First-principles data

| Crystal | Symmetry | System | Theory | Result | experiment |
|---|---|---|---|---|---|
| manganese | Im-3m | - | M06-SX | calculated Eg 0.0 eV | Mn (β, P4132): band gap = 0 eV (metallic, no gap) |
| MoNi3Pd4 | P-4m2 | - | PET-OMat-S (machine-learned potential) | formation energy per atom 0.0 eV/atom | - |
| Pd5Sn | Cmmm | - | SevenNet-l3i5 (machine-learned potential) | formation energy per atom -0.4 eV/atom | - |
| MnFePt2Ni4 | P-4m2 | 1 + 1 superlattice | SevenNet-0 (machine-learned potential) | isotropic shear modulus μ (Hill approximation) 32.72 GPa; Young's modulus E in the Hill approximation 91.33 GPa; Poisson's ratio (Voigt–Reuss–Hill average) 0.396 | - |